## a-InZnO (In:Zn = 1:1), O atom (bonded to 1 In and 3 Zn; 2.95 Å from the defect) at interstitial H (charge -1; as a hydroxyl; nearest metals In at 2.3 Å, In at 2.7 Å, Zn at 2.8 Å, In at 2.8 Å and Zn at 3.0 Å)
r²SCAN results
remark: not checked against measurements; a learned potential made the glass; it may ionize in a larger cell; metals trap two of the electrons, and in HSE06 such forms are almost never as stable as charge +1; includes a lasting rearrangement of the glass; without the cell's charged background, about 0.2 eV higher per unit of positive charge; with the core hole its sign may differ
initial-state O 1s core-level shift (CLS) from the mean O binding energy in the defect-free film: 0.36 eV
O 1s BE shift (initial state only, same atom, defective minus pristine): 0.13 eV

## amorphous In-Ga-Zn oxide (In:Ga:Zn = 3:1:2), O atom (neighbours Ga at 1.88 Å (which has 5 O), In at 2.15 Å (6 O), In at 2.18 Å (5 O); 3.52 Å from the defect) at interstitial H (charge -1; as H on metal; nearest metals Zn at 1.8 Å, In at 1.9 Å, Zn at 2.5 Å, In at 2.7 Å and Ga at 3.3 Å)
r²SCAN results
remark: not checked against measurements; a learned potential made the glass; usually not the lowest form at this charge; includes a lasting rearrangement of the glass; without the cell's charged background, about 0.2 eV higher per unit of positive charge; with the core hole its sign may differ
initial-state O 1s core-level shift (CLS) from the mean O binding energy in the defect-free film: -0.25 eV
O 1s BE shift (initial state only, same atom, defective minus pristine): -0.30 eV

## a-InZnO (In:Zn = 1:3), O atom (neighbours Zn at 1.98 Å (which has 4 O), Zn at 1.99 Å (4 O), Zn at 2.06 Å (3 O), In at 2.10 Å (5 O); 2.74 Å from the defect) at an O vacancy (charge 0; the missing O was bonded to 2 In and 2 Zn; nearest metals Zn at 1.6 Å, Zn at 1.8 Å, In at 1.9 Å, In at 2.8 Å and Zn at 2.9 Å)
r²SCAN results
remark: not checked against measurements; a learned potential made the glass; with the core hole its sign may differ
initial-state O 1s core-level shift (CLS) from the mean O binding energy in the defect-free film: 0.31 eV
O 1s BE shift (initial state only, same atom, defective minus pristine): 0.21 eV

## amorphous InGaZnO4 (cooled at 270 K/ps), O atom (bonded to 1 In and 2 Ga; 2.91 Å from the defect) at interstitial H (charge +1; as a hydroxyl; nearest metals Ga at 2.5 Å, Zn at 2.5 Å, Ga at 2.7 Å, Ga at 3.4 Å and In at 3.4 Å)
r²SCAN results
remark: not checked against measurements; a learned potential made the glass; without the cell's charged background, about 0.2 eV higher per unit of positive charge; with the core hole its sign may differ
initial-state O 1s core-level shift (CLS) from the mean O binding energy in the defect-free film: 0.64 eV
O 1s BE shift (initial state only, same atom, defective minus pristine): 0.57 eV